Computed values

## amorphous gallium zinc oxide with an atomic Ga:Zn ratio of 1:2, O atom (bonded to 4 Zn; 3.68 Å from the defect) at an O vacancy holding one H (charge -1; as H on metal; the missing O was bonded to 1 Ga and 3 Zn; nearest metals Zn at 1.8 Å, Zn at 1.9 Å, Ga at 2.3 Å, Zn at 2.4 Å and Zn at 3.3 Å)
DFT-r2SCAN results
remark: such values missed their lab check; a learned potential made the glass; metals trap two of the electrons, and in HSE06 such forms are almost never as stable as charge +1; includes a lasting rearrangement of the glass
C_Q(¹⁷O): 2.67 MHz
quadrupolar asymmetry parameter η$_Q$: 0.63

## amorphous In-Zn oxide (In:Zn = 1:3), O atom (bonded to 2 In and 1 Zn; to 2 In and 2 Zn without the defect; 2.19 Å from the defect) at an O vacancy (charge +2; the missing O was bonded to 2 In and 2 Zn; nearest metals In at 2.4 Å, In at 2.5 Å, Zn at 2.5 Å, Zn at 2.9 Å and Zn at 2.9 Å)
HSE06 on r²SCAN geometries results
remark: such values missed their lab check; a learned potential made the glass
C_Q(¹⁷O): 5.15 MHz

## amorphous oxide with a metal composition of In:Ga:Zn = 1:3:6, O atom (bonded to 1 Ga and 3 Zn at 1.88 to 2.04 Å), undefected host, quenched structure no. 7
LAK on r²SCAN geometries results
remark: such values missed their lab check; a learned potential made the glass
C_Q(¹⁷O): 2.36 MHz

## amorphous oxide with a metal composition of In:Ga:Zn = 2:1:1, O atom (bonded to 1 In, 1 Ga and 1 Zn; 2.87 Å from the defect) at interstitial H (charge +1; as a hydroxyl; nearest metals Zn at 2.5 Å, In at 2.6 Å, Zn at 2.7 Å, Ga at 2.9 Å and Zn at 2.9 Å)
LAK on r²SCAN geometries results
remark: such values missed their lab check; a learned potential made the glass; includes a lasting rearrangement of the glass
C_Q(¹⁷O): 3.96 MHz

## amorphous indium gallium oxide with an atomic In:Ga ratio of 1:5, O atom (bonded to 2 Ga; 3.95 Å from the defect) at interstitial H (charge -1; as a hydroxyl; nearest metals Ga at 2.4 Å, Ga at 2.5 Å, Ga at 2.5 Å, Ga at 2.7 Å and Ga at 2.8 Å)
LAK on r²SCAN geometries results
remark: such values missed their lab check; a learned potential made the glass; metals trap two of the electrons, and in HSE06 such forms are almost never as stable as charge +1
C_Q(¹⁷O): -5.82 MHz

## amorphous indium gallium oxide with an atomic In:Ga ratio of 1:1, O atom (bonded to 4 Ga at 1.85 to 2.25 Å), undefected host, quenched structure no. 5
LAK on r²SCAN geometries results
remark: such values missed their lab check; a learned potential made the glass
C_Q(¹⁷O): 3.59 MHz

## amorphous oxide with a metal composition of In:Ga:Zn = 2:1:2, O atom (bonded to 2 In and 1 Ga; 3.48 Å from the defect) at an O vacancy (charge 0; the missing O was bonded to 2 In and 1 Zn; nearest metals In at 1.9 Å, Zn at 2.3 Å, Zn at 2.6 Å, In at 2.7 Å and Zn at 3.2 Å)
DFT-r2SCAN results
remark: such values missed their lab check; a learned potential made the glass; it may ionize in a larger cell
C_Q(¹⁷O): 5.09 MHz
quadrupolar asymmetry parameter η$_Q$: 0.38

## amorphous In-Ga-Zn oxide (In:Ga:Zn = 2:1:3), O atom (bonded to 1 In, 1 Ga and 2 Zn; 3.09 Å from the defect) at interstitial H (charge -1; as a hydroxyl; nearest metals Zn at 2.5 Å, Zn at 2.6 Å, In at 2.8 Å, Ga at 3.0 Å and In at 3.2 Å)
HSE06 on r²SCAN geometries results
remark: such values missed their lab check; a learned potential made the glass; it may ionize in a larger cell; metals trap two of the electrons, and in HSE06 such forms are almost never as stable as charge +1; includes a lasting rearrangement of the glass; the sign means little, as η is near 1
C_Q(¹⁷O): -2.19 MHz

## amorphous gallium zinc oxide with an atomic Ga:Zn ratio of 1:1, O atom (bonded to 2 Ga and 2 Zn at 1.91 to 2.01 Å), undefected host, quenched structure no. 8
r²SCAN with semicore states results
remark: such values missed their lab check; a learned potential made the glass; the sign means little, as η is near 1
C_Q(¹⁷O): 1.94 MHz

## amorphous indium zinc oxide with an atomic In:Zn ratio of 5:1, O atom (bonded to 3 In and 1 Zn at 1.97 to 2.39 Å), undefected host, quenched structure no. 3
LAK on r²SCAN geometries results
remark: such values missed their lab check; a learned potential made the glass
C_Q(¹⁷O): -2.29 MHz

## amorphous oxide with a metal composition of In:Ga:Zn = 3:1:2, O atom (bonded to 3 In and 1 Zn; 2.82 Å from the defect) at an O vacancy (charge +2; the missing O was bonded to 1 In, 2 Ga and 1 Zn; nearest metals Zn at 2.2 Å, Ga at 2.3 Å, Ga at 2.4 Å, In at 2.5 Å and Zn at 3.4 Å)
DFT-r2SCAN results
remark: such values missed their lab check; a learned potential made the glass
C_Q(¹⁷O): -3.07 MHz
quadrupolar asymmetry parameter η$_Q$: 0.31

## amorphous indium zinc oxide with an atomic In:Zn ratio of 2:1, O atom (bonded to 2 In and 2 Zn; 3.30 Å from the defect) at an O vacancy holding one H (charge +1; as H on metal; the missing O was bonded to 3 In; nearest metals In at 2.1 Å, In at 2.2 Å, In at 2.5 Å, Zn at 3.1 Å and Zn at 3.1 Å)
LAK on r²SCAN geometries results
remark: such values missed their lab check; a learned potential made the glass
C_Q(¹⁷O): -2.14 MHz

## amorphous oxide with a metal composition of In:Ga:Zn = 2:3:1, O atom (bonded to 1 In, 2 Ga and 1 Zn; 2.51 Å from the defect) at an O vacancy (charge +2; the missing O was bonded to 2 In, 1 Ga and 1 Zn; nearest metals In at 2.3 Å, Zn at 2.3 Å, In at 2.9 Å, Ga at 2.9 Å and Ga at 3.4 Å)
LAK on r²SCAN geometries results
remark: such values missed their lab check; a learned potential made the glass
C_Q(¹⁷O): 2.00 MHz

## amorphous gallium zinc oxide with an atomic Ga:Zn ratio of 5:1, O atom (bonded to 2 Ga and 1 Zn at 1.81 to 2.07 Å), undefected host, quenched structure no. 8
LAK on r²SCAN geometries results
remark: such values missed their lab check; a learned potential made the glass
C_Q(¹⁷O): 4.33 MHz

## amorphous indium gallium oxide with an atomic In:Ga ratio of 2:1, O atom (bonded to 1 In and 3 Ga; to 3 Ga without the defect; 3.08 Å from the defect) at an O vacancy (charge 0; the missing O was bonded to 2 In and 2 Ga; nearest metals Ga at 1.6 Å, Ga at 1.7 Å, In at 2.6 Å, In at 2.8 Å and Ga at 3.4 Å)
LAK on r²SCAN geometries results
remark: such values missed their lab check; a learned potential made the glass; includes a lasting rearrangement of the glass
C_Q(¹⁷O): 2.27 MHz

## In$_2$O$_3$ with an amorphous structure, O atom (bonded to 4 In at 2.10 to 2.23 Å), undefected host, quenched structure no. 7
r²SCAN with semicore states results
remark: such values missed their lab check; a learned potential made the glass
C_Q(¹⁷O): 4.49 MHz